Calculated properties

crystal	symmetry	case	theory	remark	result
Cd2Zn3Se4Te	Imm2	+1.5% biaxial strain in the (001) plane	GGA-PBE	-	unit-cell parameter a 4.292 Å; lattice constant b 4.312 Å; c-axis length 29.64 Å; calculated density 5.232 g/cm3; mean nearest-neighbour distance 2.585 Å; smallest first-neighbour distance of cadmium 2.677 Å
MnFePtNi	Pmmm, no. 47	-	GGA-PBEsol	not the ground state	unit-cell parameter a 3.626 Å; lattice constant b 3.628 Å; c-axis length 3.673 Å; calculated density 12.53 g/cm3; mean nearest-neighbour distance 2.565 Å; smallest first-neighbour distance of iron 2.565 Å